Calculated properties

Task: estimate the GGA-PBE result for the (001) surface of rock-salt ZrN in Fm-3m (11.5 Å film).
Answer: E_vac − EF 2.3 eV
Experiment gives ZrN (Fm-3m) a work function of 3.9 eV.

Task: estimate the GGA-PBEsol result for a (110)-oriented anatase titania surface (d_slab = 6.6 Å) (remark: doubtful: it includes the strain energy of another functional's geometry).
Answer: surface energy 1.4 J/m2
Experiment gives TiO2 (anatase, I41/amd) a mean surface energy of 0.74 J/m² (anhydrous surface).

Q: What does GGA-PBEsol give for the (11-20) surface of NaBiS2 (sodium bismuth disulfide) in R-3m (d_slab = 4.0 Å)?
A: The surface energy is 0.3 J/m2.

Q: What does GGA-PBEsol give for the neutral Ti vacancy in hexagonal zinc metatitanate (supercell of 40 atoms)?
A: The total spin moment ms of the cell is 4 μ_B and the max. atomic spin moment ms is 0.453 μ_B.

Task: estimate the GGA-PBEsol result for a (100) film of In (indium metal) (around 8 angstroms thick, outermost indium swapped out for tin) (remark: doubtful).
Answer: electronic density of states near the Fermi level (within about 0.2 eV) 0.483 states/eV per atom

Task: estimate the PBE+D3(BJ) result for Au9HgSn2 in C2 (remark: doubtful: it includes the strain energy of another functional's geometry).
Answer: heat of formation 0.0 eV/atom

Task: estimate the DFT-LDA result for Zn substituting for Ga (next to 4 As) in Ga3Al2P3As2 in Cm (1 in 9).
Answer: ΔE_sub 0.8 eV

Q: What does MACE-MPA-0 (machine-learned potential) give for InGa5P6 in Cm?
A: The volume is 22 Å^3/atom.

Task: estimate the HSE result for wolframite-type indium orthotantalate.
Answer: computed Eg 5.3 eV

Q: What does r²SCAN give for a (11-20) film of AgAl3 (about 10 Å thick)?
A: The computed Eg is 0.0 eV.

Task: estimate the optB86b-vdW result for a (11-20)-oriented TiTaSi2 surface in R-3m (d_slab = 5.4 Å).
Answer: electronic density of states near the Fermi level (within about 0.2 eV) 0.960 states/eV per atom

Q: What does GGA-PBE give for a (11-20)-oriented InScO3 surface in R3c (d_slab = 5.5 Å)?
A: The mean nearest-neighbor separation is 2.042 Å, the slab thickness between the outermost nuclei is 4.584 Å and the shortest nearest-neighbor distance is 1.918 Å.

Task: estimate the GGA-PBE result for a (110)-oriented PbLi2Sn surface in Fm-3m (d_slab = 5.0 Å).
Answer: surface energy 0.4 J/m2

Task: estimate the DFT-LDA result for the (101) surface of YOCl (yttrium oxide chloride) in P4/nmm (d_slab = 6.6 Å).
Answer: electron affinity (EA) 2.4 eV

Task: estimate the DFT-LDA result for a (11-20)-oriented ordered Ga0.5Al0.5Sb surface in R3m (d_slab = 8.8 Å).
Answer: electron affinity (EA) 4.2 eV

Q: What does SevenNet-0 (machine-learned potential) give for a neutral Br vacancy in ScV2N2Br in P-6m2 (24-atom cell, from the pure elements)?
A: The ΔEf is -1.0 eV.

Task: estimate the GGA-PBE result for the (11-20) surface of ZnSiP2 (zinc silicon diphosphide) in R3m (d_slab = 5.7 Å) (remark: doubtful: it includes the strain energy of another functional's geometry).
Answer: surface energy 0.6 J/m2

Q: What does GGA-PBE give for Cl-site S in HCdOCl in P63mc (1 in every 8 substituted)?
A: The total spin moment ms of the cell is 0.999 μ_B and the max. atomic spin moment ms is 0.415 μ_B.

Q: What does GGA-PBEsol give for a neutral Ta self-interstitial in anti-CdI2-type ditantalum carbide (in the carbon-rich limit, using a cell of 27 atoms)?
A: The ΔEf is 10.3 eV.

Q: What does GGA-PBE give for Sc5GaN6 in C2/m?
A: The volume is 11 Å^3/atom.

Task: estimate the r²SCAN result for ordered Ga0.8Al0.2P0.4As0.6 in Cm.
Answer: volume 22 Å^3/atom

Task: estimate the PBE+D3(BJ) result for Ga2SeS in P63mc.
Answer: computed lowest direct band-gap energy E_dir 1.197 eV

Task: estimate the PBE+D3(BJ) result for a sheet of TiPt2S2Se4 in Cm (2 monolayers).
Answer: cleavage energy 0.6 J/m2

Task: estimate the GGA-PBEsol result for the (11-20) surface of CoPd in P-6m2 (8.0 Å film).
Answer: E_vac − EF 4.7 eV

Task: estimate the PBE0@PBE result for Hf3Se5S in P31m (remark: doubtful: the k-points may have missed a band edge, or a crossing of bands).
Answer: computed lowest direct band-gap energy E_dir 2.908 eV

Task: estimate the GGA-PBE result for a (001)-oriented CoCu2 surface in I4/mmm (d_slab = 11.2 Å).
Answer: E_vac − EF 4.5 eV

Q: What does GGA-PBEsol give for PtPdTe2Se2 in P3m1?
A: The unit cell dimension a is 3.909 Å and the lattice constant c is 19.62 Å.

Q: What does r²SCAN+D3(BJ)-ATM give for a sheet of PtSeTe in P3m1 (1-layer-thick film) (remark: doubtful)?
A: The electron affinity (EA) is 3.8 eV.

Q: What does GGA-PBEsol give for ordered Na0.75Li0.25AlO2 in C2?
A: The heat of formation is -2.7 eV/atom.

Task: estimate the PBE+D3(BJ) result for rhombohedral alite (C3S).
Answer: computed width of the largest electronic gap close to EF 3.509 eV and computed energy gap between occupied and unoccupied states 3.509 eV

Q: What does PBE+D3(BJ) give for ScNbSe2Te2 in Pmn21?
A: The volume is 25 Å^3/atom.

Task: estimate the rev-vdW-DF2 result for Te-site Bi in 2H-tungsten telluride in P63/mmc (1 in every 16 substituted) (remark: doubtful).
Answer: lattice constant c 14.18 Å